Calculated properties

| formula | symmetry | case | theory | remark | result |
|---|---|---|---|---|---|
| VCo5 intermetallic | C2/m | - | PBEsol+DMFT | - | largest long-lived d-shell local moment in the paramagnetic state 0.600 Bohr magnetons; largest instantaneous d-shell magnetic moment 1.891 Bohr magnetons; quasiparticle mass enhancement 1.880 |
| ScMnCo2C | P2/m | Ga substituting for Co, 1 in 12 | PBEsol+DMFT | - | largest long-lived d-shell local moment in the paramagnetic state 1.393 Bohr magnetons; largest instantaneous d-shell magnetic moment 2.260 Bohr magnetons |
| Fe2PtNi intermetallic | R-3m | - | PBEsol+DMFT | - | largest long-lived d-shell local moment in the paramagnetic state 2.342 Bohr magnetons; largest instantaneous d-shell magnetic moment 2.650 Bohr magnetons |
| Co2ZnSi | P4/mmm | - | PBEsol+DMFT | - | largest long-lived d-shell local moment in the paramagnetic state 0.163 Bohr magnetons; largest instantaneous d-shell magnetic moment 1.311 Bohr magnetons; quasiparticle mass enhancement 1.430 |
| FeCo2Pt | - | (100) film, about 7 Å thick | PBEsol+DMFT | - | largest long-lived d-shell local moment in the paramagnetic state 2.769 Bohr magnetons; largest instantaneous d-shell magnetic moment 2.926 Bohr magnetons |
| 2H-CuAlO2 | P63/mmc | Na substituting for Cu, 25% Na | PBEsol+DMFT | - | largest long-lived d-shell local moment in the paramagnetic state 0.000 Bohr magnetons; largest instantaneous d-shell magnetic moment 0.365 Bohr magnetons |
| RbCrSe2 (rubidium chromium selenide) | R3m | - | PBEsol+DMFT | - | largest long-lived d-shell local moment in the paramagnetic state 3.275 Bohr magnetons; largest instantaneous d-shell magnetic moment 3.465 Bohr magnetons |
| Mn3Fe3Ga2 intermetallic | Pmmm | neutral Fe monovacancy (site 2 of 3), 32-atom cell | PBEsol+DMFT | - | largest long-lived d-shell local moment in the paramagnetic state 2.523 Bohr magnetons; largest instantaneous d-shell magnetic moment 2.988 Bohr magnetons |
| TaWV2S8 (tantalum tungsten vanadium sulfide) | P-6m2 | neutral interstitial H, 36-atom cell | PBEsol+DMFT | - | largest long-lived d-shell local moment in the paramagnetic state 0.564 Bohr magnetons; largest instantaneous d-shell magnetic moment 1.853 Bohr magnetons |
| double perovskite strontium cobalt tungstate | I4/m | - | PBEsol+DMFT | not the ground state | largest long-lived d-shell local moment in the paramagnetic state 2.832 Bohr magnetons; largest instantaneous d-shell magnetic moment 2.870 Bohr magnetons |
| MnRh intermetallic | Pm-3m | Ru at the Rh position, 1 in 16 | PBEsol+DMFT | - | largest long-lived d-shell local moment in the paramagnetic state 3.721 Bohr magnetons; largest instantaneous d-shell magnetic moment 3.863 Bohr magnetons |
| rhombohedral antimony(III) telluride | R-3m | Mn at the Sb position, 1 in 14 | PBEsol+DMFT | - | largest long-lived d-shell local moment in the paramagnetic state 4.718 Bohr magnetons; largest instantaneous d-shell magnetic moment 4.751 Bohr magnetons |
| CoIn | P6/mmm | (10-11) surface, 10.4 Å film | PBEsol+DMFT | - | largest long-lived d-shell local moment in the paramagnetic state 1.230 Bohr magnetons; largest instantaneous d-shell magnetic moment 1.681 Bohr magnetons; quasiparticle mass enhancement 2.877 |
| VSe2 | - | sheet | PBEsol+DMFT | - | largest long-lived d-shell local moment in the paramagnetic state 0.583 Bohr magnetons; largest instantaneous d-shell magnetic moment 1.856 Bohr magnetons |
| LaFe2PN | Cmcm | - | PBEsol+DMFT | - | largest long-lived d-shell local moment in the paramagnetic state 0.521 Bohr magnetons; largest instantaneous d-shell magnetic moment 1.892 Bohr magnetons |
| Mn2CoGa intermetallic | F-43m | - | PBEsol+DMFT | - | largest long-lived d-shell local moment in the paramagnetic state 3.252 Bohr magnetons; largest instantaneous d-shell magnetic moment 3.483 Bohr magnetons |